r2SCAN+rVV10 predicts that the ligand transfer F* + In(CH3)3 → CH3* + InF(CH3)2, which hands CH3 to a top Zr atom (originally bonded to 6 F) on β-phase ZrF4(-111) (in-plane supercell area: 1.80 nm2) (remark: the saddle may be that of another motion) has a zero-point energy correction to the transition-state energy, relative to the separated reactants of 0.01 eV.
rev-vdW-DF2//r2SCAN+rVV10 gives AlMe2(OiPr) adsorbed on fluorinated bixbyite In2O3(111), with 3.4 bridging F per nm² (coverage 0.56 × 10¹⁴ cm⁻², molecular state) (remark: not checked against measurements; counts from the monomer, though the vapour can be largely dimers; at best metastable, as a reacted form is lower in r2SCAN+rVV10) an E_slab+ads − E_slab − E_ads,free of -2.41 eV.
r2SCAN+rVV10//rev-vdW-DF2 predicts that the ALD surface step IrF6* + B* → IrF5* + BF* on Ir(211) with 3.7 nm⁻² of preadsorbed B (periodic surface cell of 1.09 square nanometres) (remark: the same calculation in rev-vdW-DF2 missed its lab check on clean surfaces' barriers; the barrier may be too high, as the path starts above the reactants' lowest state; the clean surface's value is doubtful; it binds differently on the clean surface) has a ΔEa,app (covered − clean), with gas-phase reference states of -0.22 eV.
harmonic transition-state theory on r2SCAN+rVV10//rev-vdW-DF2 gives the reaction Mo((CH3)3CN)2Cl2* → Mo((CH3)3CN)Cl2* + (CH3)3CN* on Mo(110) precovered with 9.1 CO per nm² (1.75 nm² cell) (remark: the same calculation in rev-vdW-DF2 missed its lab check on clean surfaces' barriers; the barrier may be far too high, as the path may not begin at the reactant's lowest pose; the surface itself rearranges; the layer rearranges into a higher form than its reference, and a lower one may exist; any barrier to entering the layer is left out; only an estimate, as no saddle converged; may be too fast, as any rise to the separated fragments isn't counted) a decadic logarithm of the reactive sticking coefficient at 300 °C in the absence of blocking by the layer of 0.0.
ωB97X-D3(BJ) gives the transition state of the gas-phase reaction Al(CH3CH(CH3)O)(CH3)2 + Si(NH2)(OSiH3)3 → Al(CH3CH(CH3)O)(CH3)(NH2) + Si(CH3)(OSiH3)3 (singlet path; second reactant: a molecular model of an amino group on oxide; surface modeled: silicon oxynitride) a d(Al–C) of the breaking bond of 2.16 Å, a Mayer bond index of the breaking Al···C bond of 0.47, a d(Si–N) of the breaking bond of 1.95 Å, a Mayer bond index of the breaking Si···N bond of 0.81, a length of the forming Al–N bond of 1.89 Å and a MBO of the forming Al–N bond of 0.77.
ωB97M-V without VV10//ωB97X-D3(BJ) predicts that gaseous VHEt3 (name: triethylhydridovanadium) has a dipole moment μ of 1.25 D.
PBEsol ΔSCF on r2SCAN+rVV10 geometries predicts that a Zr atom (in C4H12N2Zr; bonded to 2 N, and to 4 O of the surface) of the adsorbed product of the step O-H* + O-Zr(NMe2)3* → (O)2Zr(NMe2)2* + HNMe2 (earlier: Zr(NMe2)4 binds at O-H and loses NMe2 as HNMe2) on hydroxylated m-HfO2(-111) with terminal and bridging OH coverages of 2.3 and 2.3 nm⁻² (coverage 0.76 × 10¹⁴ cm⁻²) (remark: not checked against measurements; the product may have lower forms; less sure for a transition metal in a compound) has a Zr 3d5/2 binding energy shift referenced to Zr bonded to 4 N in gas-phase tetrakis(dimethylamido)zirconium of 0.34 eV.
DD-r2SCAN gives the Vac(C)-Mg(C) associate in C [#227] (total magnetic moment 1 μB for q = +1 and 0 μB for q = 0) (remark: the spin is unsure; may be a broken-symmetry spin state; such values missed their lab check) an Eem^vert (e⁻ capture, initial q = +1) of 5.00 eV, a vertical photoionization energy for electron emission from charge state 0 of 5.26 eV, an Eem^vert (h⁺ capture, initial q = 0) of 0.32 eV and a vertical absorption energy for exciting a valence band electron to the defect at charge +1 of 0.58 eV.
optB88-vdW//rev-vdW-DF2 gives CH3O adsorbed on RuAl(110) exposing both Al and Ru atoms (remark: the same calculation in rev-vdW-DF2 missed its lab check) a formation energy relative to CH4(g), H2O(g) and H2(g) of 0.04 eV.
LAK on r2SCAN+rVV10 geometries gives O-substituted 2H-WSe2 (P63/mmc, 6.25% of the Se sublattice, 2.0×10²¹ dopants/cm³) (bulk layered host at its undoped r2SCAN+rVV10 lattice constants, regularly spaced neutral dopants, without spin-orbit effects) (remark: not checked against measurements) a conduction valley energy at k = K + 0.25(H − K) relative to the CBM in the undoped host of 0.263 eV, a doped-minus-undoped energy of the conduction valley at 0.25 of the way from K to H relative to the conduction band edge of -0.260 eV, a K valley depth below the valence band maximum (undoped host) of 0.222 eV and a change on doping in the depth of the valence valley at K below the valence band edge of 0.225 eV.
ωB97M-V//ωB97X-D3(BJ) predicts that the gas-phase conversion of NbH3F2 to NbH4F via protonolysis by H2 with release of HF (remark: this method missed its lab check on transition metals' reaction enthalpies) has a H(products) − H(reactants) at 298 K of 217.8 kJ mol⁻¹, a Gibbs free energy of reaction at 100 °C and 1 bar of 205.3 kJ mol⁻¹, a Gibbs free energy of reaction at 200 °C and 1 bar of 202.1 kJ mol⁻¹, a Gibbs free energy of reaction at 300 °C and 1 bar of 199.0 kJ mol⁻¹ and a Gibbs free energy of reaction at 400 °C and 1 bar of 195.9 kJ mol⁻¹.
TASK predicts that interstitial H near the interface of SiO2 on Si(110) (1.3 Å into the amorphous SiO2 from interface 1, bonded to 2 Si at charge +1, bonded to 1 Si at charge -1) (remark: one site in one model; its rebonding leaves an atom further out short of a bond; its depth differs with its charge; the same calculation in HSE06 missed its lab check) has a (+1/-1) charge transition level above the Si VBM of 0.52 eV.